binary-encounter-Bethe (BEB) theory on Hartree-Fock orbitals with an ωB97M-V threshold run on gaseous GeFBr, name: bromofluorogermylene (remark: not checked against measurements) finished: σ_ion (total, electron impact, 12 eV) = 0.308 Å², σ_ion (total, electron impact, 15 eV) = 1.47 Å², σ_ion (total, electron impact, 20 eV) = 3.30 Å², σ_ion (total, electron impact, 30 eV) = 5.75 Å², σ_ion (total, electron impact, 50 eV) = 7.56 Å², σ_ion (total, electron impact, 70 eV) = 7.85 Å²
ωB97X-D3(BJ) run on gaseous S(OH), name: hydroxosulfur finished: r(S-O) = 1.626 Å
ωB97X-D3(BJ) run on ZrCl4 + SiH4 → Zr(SiH3)Cl3 + HCl (silylation, gas phase) finished: distance between the Zr and Cl atoms of the reacting bond in the first reactant = 2.31 Å, Zr–Cl Mayer bond order in the first reactant (reacting bond) = 1.12, Hirshfeld partial charge on the Zr atom of the first reactant = 0.63 e, H–Si bond length (reacting bond, second reactant) = 1.48 Å, BO_Mayer(H–Si) of the reacting bond in reactant 2 = 0.96
r2SCAN run on GaAs (F-43m) with Te replacing 3.7% of the As atoms (8.1×10²⁰ cm⁻³), without spin-orbit coupling, periodic arrangement of neutral dopant atoms, undoped bulk r2SCAN cell dimensions (remark: not checked against measurements) finished: calculated undoped host band gap = 0.926 eV
r2SCAN+rVV10 run on gaseous acetylacetone (enol) (Hacac), C atom (bonded to 3 H and C; C-C 1.50 Å), single molecule in vacuum finished: d(C–H) = 1.09 Å
ωB97M-V//ωB97X-D3(BJ) run on the gas-phase ion-pair formation e⁻ + Si3Cl8 → SiCl3SiClSiCl3⁺ (rearranged) + Cl⁻ + e⁻, parent molecule: octachlorotrisilane (remark: not checked against measurements) finished: thermochemical onset at 0 K = 8.34 eV
r2SCAN on r2SCAN+rVV10 geometries run on unsupported (001) nanosheet comprising 6 cationic layers of orthorhombic Pca21-ZrO2, polar axis c, 1×2 cell, with 2 × (OH⁻ added on the positive face and H⁺ added on the negative face), doped with 2 N for O and 1 O vacancy per 53 Å² cell, dopants in the outermost cation layer at the polarization's positive face (remark: the same calculation in r2SCAN+rVV10 missed its lab check; includes a lasting rearrangement of the host; the doped film is only metastable with the dopants in the middle) finished: segregation energy relative to the middle of the film (negative if favorable) = -1.026 eV per N
HSE06-D3(BJ)//r2SCAN+rVV10 run on amorphous SiO2 surface with an OH density of 4.1 nm⁻², reaction O-H* + Si3H8 → O-SiH(SiH3)2* + H2, 1.45 nm² periodic slab model (remark: not checked against measurements; one patch of a glass that a learned potential made; the slab has a lower form) finished: reaction energy to the adsorbed products, relative to the separated reactants = -1.09 eV, E(separated products) − E(separated reactants) = -1.02 eV, desorption energy of the gaseous by-product = 0.06 eV
PBE0-D3(BJ) run on the gas-phase reaction Fe(C6H6)(chd) → Fe(C6H6) + chd, chd: 1,3-cyclohexadiene (remark: not checked against measurements; the functionals disagree widely) finished: BDE_298 = 208.8 kJ/mol, ΔS_rxn at 298 K and 1 bar = 196 J/(mol K)
r2SCAN+rVV10//rev-vdW-DF2 run on the reaction MoO2Br* → MoOBr* + O* on Mo(110) (remark: the same calculation in rev-vdW-DF2 missed its lab check; the saddle has no imaginary mode on a rigid slab; the saddle is mainly another motion than the bond's breaking) finished: forward barrier E_a,fwd, referenced to the adsorbed reactant = 0.33 eV
PBEsol run on GaAs, B interstitial defect (B_{i}), at the lowest point of the migration energy curve (remark: a rival form or path lies close; the same calculation in r2SCAN missed its lab check) finished: relaxation volume in charge state +1 with the Fermi level at the valence band maximum = 18.4 Å^3, relaxation volume for q = +1, E_F at the CBM = 35.5 Å^3
B3LYP-D4/C-PCM with no outer waters run on aqueous [Fe(NCS)(H2O)5]²⁺, octahedral, sextet, ligand bound by 1 N; ligand, in any protonation state: thiocyanate finished: highest normal-mode frequency (harmonic) = 3811 cm-1
DD-r2SCAN run on alpha-Al2O3 in R-3c, #167, P on the Al site (P_{Al}), spin magnetic moments of 0 and 1 μB in charge states 0 and -1, respectively finished: ΔQ (0/-1) = 4.08 amu^½ Å, largest single-atom relaxation between charge states 0 and -1 = 0.57 Å
CCSD(T)//PBE0-D3(BJ) run on gas-phase reaction BiCl2(NEt2) → BiCl2 + NEt2 (remark: not checked against measurements) finished: BDE_298 = 196.1 kJ/mol
HSE06 run on beta-SiC, W interstitial defect (W_{i}) (remark: a lower state may be missing; a charge may not be stable; this method missed its lab check) finished: highest stable defect charge state = 4 e
optB86b-vdW on r2SCAN geometries run on MoN in Pnma, #62, Ni dissolved, element-rich limits at μ_i = μ_i(pure element) or where a vacancy formation energy reaches zero, other compounds neglected (remark: not checked against measurements; the perfect host can distort, which makes this less sure; this route is in doubt) finished: equilibrium E_a for interstitial diffusion from the ground-state site, Mo-rich = 4.99 eV, equilibrium E_a for interstitial diffusion from the ground-state site, N-rich = 6.07 eV
r2SCAN run on Cu in Fm-3m, #225, pair of substitutional Al and Ru atoms on the Cu sublattice, supercell of 108 sites, pair distance 4.41 Å, ideal sites 4.37 Å apart, 2 shared host neighbours finished: change in relaxation volume upon pair formation = 0.0 Å^3, maximum host-atom displacement = 0.03 Å, q_Bader(Al) = 1.76 e, minimum Al-Cu distance = 2.53 Å, offset Δr(Al) from the lattice site = 0.02 Å, q_Bader(Ru) = -0.26 e
harmonic transition-state theory on rev-vdW-DF2 run on elementary step SiClF3* + * → SiClF2* + F* on NiSi2(111) with Si termination (remark: this method missed its lab check on barriers) finished: log₁₀ of the forward rate constant k_f (s⁻¹) at 200 °C = 2.0, log₁₀ of the forward rate constant k_f (s⁻¹) at 300 °C = 3.7, log₁₀ of the forward rate constant k_f (s⁻¹) at 400 °C = 4.9, base-10 logarithm of the per-site reverse rate constant in s⁻¹ at 300 °C and unit coverages = -1.6, log10 of the fraction of gas-phase collisions with the surface that lead to reaction at 300 °C = -10.1
RPBE//rev-vdW-DF2 run on SiCl/C54-TiSi2(131) adlayer (Si/Ti-terminated substrate, axes a < b < c), periodic surface cell of 1.11 square nanometres (remark: not checked against measurements) finished: Ē_f per adsorbate (θ = 3.6 nm⁻², zero of energy: SiH4(g), HCl(g), H2(g)) = -1.15 eV, Ē_f per adsorbate (θ = 5.4 nm⁻², zero of energy: SiH4(g), HCl(g), H2(g)) = -1.00 eV, Ē_f per adsorbate (θ = 7.2 nm⁻², zero of energy: SiH4(g), HCl(g), H2(g)) = -0.85 eV, Ē_f per adsorbate (θ = 9.0 nm⁻², zero of energy: SiH4(g), HCl(g), H2(g)) = -0.66 eV, Ē_f per adsorbate (θ = 10.0 nm⁻², zero of energy: SiH4(g), HCl(g), H2(g)) = -0.50 eV
ωB97M-V/SMD//B3LYP-D4 run on oxidative attack of aqueous HO2⁻ on the Ge–Si bond of the GeH(GeH3)2–SiH3 cluster model of SiGe, stepwise oxidation mechanism, 3 additional explicit waters, etchant concentration 1 mol/L (remark: this method missed its lab check) finished: G_rel of the reactant complex (RC) at 25 °C, with the infinitely separated reactants set to zero = 15.6 kJ/mol, ΔG_TS1 relative to the sum of the isolated reactants (Si–O bond making, T = 25 °C) = 31.3 kJ/mol, free energy of INT1 (bond still intact) relative to isolated reactants at 25 °C = 18.7 kJ/mol, second-intermediate free energy ΔG measured from the separate reactants at 25 °C (bond ruptured, nothing bound in its place) = 7.2 kJ/mol, Gibbs energy of the third transition state relative to the separated reactants (Ge-O forms and O-O breaks, 25 °C) = 45.9 kJ/mol, G_rel of the product complex (25 °C, reference: infinitely separated reactants) = -412.1 kJ/mol
RPBE//rev-vdW-DF2 run on reaction Rh(acac)(cod)* → Rh(cod)* + acac* on Rh(111) precovered with 10.2 H per nm², 1.57 nm² cell, acac: acetylacetonate, cod: 1,5-cyclooctadiene (remark: DFT didn't follow the whole path; the reactant is unbound in this method, so this means little) finished: forward barrier E_a,fwd, referenced to the adsorbed reactant = 0.38 eV
r2SCAN+rVV10//rev-vdW-DF2 run on acac* + NH3* → Hacac* + NH2* on Ru(0001), Hacac: acetylacetone (enol), acac: acetylacetonate (remark: the same calculation in rev-vdW-DF2 missed its lab check; a lower minimum lies just before the saddle) finished: activation barrier from reactants adsorbed at infinite separation = 1.08 eV
r2SCAN+rVV10//rev-vdW-DF2 run on decomposition of chemisorbed or physisorbed NH3 to surface-bound NH2 and H on Co/Si-terminated CoSi2(110) (remark: not checked against measurements) finished: reaction energy at infinite separation of the adsorbed species = -0.44 eV
r2SCAN run on amorphous In-Ga-Zn oxide (In:Ga:Zn = 1:3:2), O atom (bonded to 2 Ga and 1 Zn at 1.84 to 2.01 Å), defect-free, quenched sample 5 (remark: such values missed their lab check; a learned potential made the glass) finished: C_Q(¹⁷O) = 3.76 MHz, electric field gradient asymmetry parameter = 0.19